nitrogen substituting for oxygen near the interface of amorphous HfO$_{2}$ on amorphous InGaZn$_{4}$O$_{7}$ (a-HfO$_{2}$ side, 0.7 Å from interface 2, site with 3 Hf nearest neighbors) was studied in HSE06 (remark: one site in one model; a metastable level; includes a wider rearrangement of the stack; not converged with the cell's size; its depth differs with its charge; this method missed its lab check), where its transition level above valence band of amorphous InGaZn4O7 (+3/+2) equals 2.16 eV, its transition level below conduction band of amorphous InGaZn4O7 (+3/+2) equals 0.31 eV, its transition level above valence band of amorphous HfO2 (+3/+2) equals 2.16 eV and its transition level below conduction band of amorphous HfO2 (+3/+2) equals 3.39 eV.
V_O–N complex near the a-Al$_{2}$O$_{3}$/a-InGaZn$_{4}$O$_{7}$ interface (1.9 Å into the a-Al$_{2}$O$_{3}$ from interface 1) was studied in r2SCAN (remark: one site in one model; a metastable level in HSE06; the defect moves or rebonds away from this site; includes a wider rearrangement of the stack; its depth differs with its charge; the same calculation in HSE06 missed its lab check), where its transition level above valence band of amorphous InGaZn4O7 (+3/+2) equals 1.20 eV.